intermetallic Ti$_{4}$CuZn$_{5}$ (P4/mmm) | r2SCAN | volume: 14.8 Å³ per atom